DFT results

amorphous InGaZnO4 (cooled at 3 K/ps), Ga atom (bonded to 4 O; 3.28 Å from the defect) at interstitial H (charge -1; as H on metal; nearest metals Ga at 1.6 Å, Zn at 2.0 Å, Zn at 2.4 Å, Ga at 3.1 Å and Zn at 3.1 Å) by LAK on r²SCAN geometries (remark: such values missed their lab check; a learned potential made the glass; usually not the lowest form at this charge; the sign means little, as η is near 1) -> ⁷¹Ga QCC (C_Q) -24.1 MHz